r2SCAN gives hexagonal Ho-Rh-Au compound Ho6RhAu2 in #189 a heat of formation of -0.68 eV/atom.